Computed values

At the r²SCAN molecular dynamics level, the S PKA in MoS2 (molybdenum disulfide) (2H stacking, PKA with 3 bonded Mo, 150-atom cell, 0 K, lattice from r2SCAN+rVV10, launched along [0.7 0.3 -1 0.48] (31° from a bonded neighbour), path 0.8 Å from the S atom 4.4 Å in front, one trajectory with 51.4 eV recoil energy) shows a potential energy over the perfect crystal's (at 442.21 fs) of 26.15 eV, a potential energy over the perfect crystal's (at 665.53 fs) of 23.29 eV and a potential energy over the perfect crystal's (at 992.02 fs) of 18.30 eV.
According to binary-encounter-Bethe (BEB) theory on Hartree-Fock orbitals with an ωB97M-V threshold, gaseous Pt(C2Me2)(CO)2 (name: (2-butyne)dicarbonylplatinum) (remark: not checked against measurements) has a total electron-impact ionization cross section at 10 eV of 0.315 Å², a total electron-impact ionization cross section at 12 eV of 1.16 Å², a total electron-impact ionization cross section at 15 eV of 2.89 Å², a total electron-impact ionization cross section at 20 eV of 6.58 Å², a total electron-impact ionization cross section at 30 eV of 12.9 Å² and a total electron-impact ionization cross section at 50 eV of 18.5 Å².
According to RPBE on r²SCAN geometries, Re solute in RhSi (rhodium silicide) (Pnma, No. 62) (rich limits from the elemental reference phases or the onset of spontaneous vacancy formation, neglecting secondary compound phases) (remark: the same calculation in r2SCAN missed its lab check) has an equilibrium activation energy of diffusion by Rh vacancies, from its most stable site (Rh-rich) of 5.27 eV and an equilibrium activation energy of diffusion by Rh vacancies, from its most stable site (Si-rich) of 3.69 eV.
At the transition-state theory on r²SCAN+rVV10 level, the reaction Hf-O + CH3OH → Hf-OCH3 + H-O of one molecule with one Hf-O bond in HfSiO4 glass (attack on Hf bonded to 6 O, cleaving one 1.87 Å bond to O that bridges 2 Hf at 149°, site chosen for low product energy) (remark: not checked against measurements; a learned potential made the glass; other bonds change too; may be several orders of magnitude too high; the search is unsure in glasses with a metal; the attacked bond doesn't fully break; no tunnelling or back reaction) shows a log10 of the rate constant in s⁻¹ (once the molecule is beside the bond, 25 °C) of 8.9 and a log10 of the rate per bond in s⁻¹ (in equilibrium with the gas at 1 bar, 25 °C) of 5.2.
At the r²SCAN+rVV10 level, the reaction SiH2Cl2(g) → SiHCl2* + H* (dissociative adsorption; SiHCl2 goes to the Ge atom and H to the Ga atom) at the two atoms of one dimer (bare Ge and bare Ga) on clean Ge(001) 2×1 (2.56 nm² supercell) shows a Si-Ge distance at the transition state (a bond that the reaction forms) of 2.74 Å, a H-Ga distance at the transition state (a bond that the reaction forms) of 1.71 Å, a Si-H distance at the transition state (a bond that the reaction breaks) of 1.65 Å and a lower bound on the transition state's imaginary frequency of 82 cm-1.
According to LDA, a superlattice of alternating (111) layers of perovskite SrTiO3 and BaZrO3 (2/2 cation monolayers per period, unstressed, P1 phase, a ≤ b ≤ c in pseudocubic notation) (remark: the same calculation in r2SCAN+rVV10 missed its lab check; functionals disagree on how polar it is; the cell is polar, so this may be a frozen ferroelectric's response; omits the quantum motion that keeps real SrTiO3 non-polar) has a soft-mode frequency along a of 62 cm-1, a soft-mode frequency along b of 62 cm-1, a soft-mode frequency along c of 78 cm-1, a soft-mode share of the ionic permittivity along a of 0.54, a soft-mode share of the ionic permittivity along b of 0.38 and a soft-mode share of the ionic permittivity along c of 0.28.
At the r²SCAN+rVV10 level, the ligand transfer F* + WCl6 → Cl* + WFCl5, which hands Cl to a top Si atom (originally bonded to 3 O and 1 F) on α-cristobalite SiO2(101) with 4.9 F atoms per nm² (1.63 nm² supercell) shows a Cl-Si distance at the transition state (a bond that the reaction forms) of 2.39 Å, a W-F distance at the transition state (a bond that the reaction forms) of 2.37 Å, a W-Cl distance at the transition state (a bond that the reaction breaks) of 2.57 Å, a F-Si distance at the transition state (a bond that the reaction breaks) of 1.70 Å and a lower bound on the transition state's imaginary frequency of 15 cm-1.
According to LAK on r²SCAN geometries, an O atom (bonded to 1 Ga and 2 Zn; 3.62 Å from the defect) at interstitial H (charge -1; as a hydroxyl; nearest metals Ga at 2.4 Å, Zn at 2.5 Å, In at 2.6 Å, Zn at 2.8 Å and Zn at 2.8 Å) in a-In–Ga–Zn–O with cation ratio In:Ga:Zn = 1:3:2 (remark: such values missed their lab check; a learned potential made the glass; metals trap two of the electrons, and in HSE06 such forms are almost never as stable as charge +1) has a quadrupole coupling C_Q of ¹⁷O of -3.13 MHz.
At the r²SCAN on HSE06 geometries level, a pair made of substitutional Ga and substitutional Se in c-silicon (charge 0, spin 1/2, about C3v symmetry, nucleus: Si with 4 Si at 2.36 Å, 5.84 Å from the atom with the most spin, mean of 3 alike) (remark: probably depends on the cell's size; the isotropic part lacks core polarization) shows an isotropic ²⁹Si hyperfine coupling a of -16.8 MHz and an axial ²⁹Si hyperfine coupling b (A∥ = a + 2b) of -0.29 MHz.
At the harmonic transition-state theory on RPBE//rev-vdW-DF2 level, the reaction Ru(C6H6)(tmm)* → Ru(tmm)* + C6H6* on Ru(0001) precovered with 7.5 CO per nm² (1.59 nm² cell, tmm: trimethylenemethane) (remark: any barrier to entering the layer is left out; DFT didn't follow the whole path; may be too fast, as any rise to the separated fragments isn't counted) shows a log10 of the reaction probability per collision from the gas (300 °C, if the layer doesn't block it) of -24.5.
At the RPBE ΔSCF on r²SCAN+rVV10 geometries level, a surface N atom (bonded to H and 3 Ti, and to Hf of the adsorbate; donating an H bond to O; level with the adsorbate-free surface's top heavy atom; one of 3 alike) beside intact adsorbed Hf(OMe)4 on (111) surface of TiN with a full NH overlayer where the next nitrogen layer would lie (1.08 nm⁻² coverage) (remark: its lab check passed, but had no case like this; an idealized termination) shows a core-level N 1s binding energy (from the Fermi level, calibrated to one measured line) of 396.55 eV and a core-level N 1s binding-energy shift (relative to the substrate's own line) of -0.67 eV.
According to r2SCAN, GaSb (gallium antimonide) (F-43m, No. 216) (shear plane (111), shear direction [-1-12], remaining stresses zero) has a volume change (at 21% shear strain) of 0.1 %, a volume change (at 24.5% shear strain) of 0.2 %, a volume change (at 26.8% shear strain) of 0.2 %, a volume change (at 28% shear strain) of 0.1 %, a volume change (at 29.8% shear strain) of 0.1 % and a volume change (at 31.5% shear strain) of -0.2 %.